harmonic transition-state theory on optB88-vdW//rev-vdW-DF2 run on reaction Ni(iPr-amd)2* + H* → Ni(iPr-amd)* + HiPr-amd* on Ni/Si-terminated NiSi(111) precovered with 2.6 H per nm², 1.54 nm² cell, HiPr-amd: N,N'-diisopropylacetamidine, iPr-amd: N,N'-diisopropylacetamidinate (remark: the same calculation in rev-vdW-DF2 missed its lab check on clean surfaces' barriers; the layer rearranges into a higher form than its reference, and a lower one may exist; a lower path may have been missed; may be too fast, as any rise to the separated fragments isn't counted) finished: log10 of the forward rate constant in s⁻¹ (200 °C, per site at unit coverages) = 5.4, log10 of the forward rate constant in s⁻¹ (300 °C, per site at unit coverages) = 6.7, log10 of the forward rate constant in s⁻¹ (400 °C, per site at unit coverages) = 7.6
DFT-PBEsol run on single S adatom on the Nb(110) surface (remark: the same calculation in r2SCAN+rVV10 missed its lab check on barriers) finished: hopping diffusion barrier in the easiest direction = 0.659 eV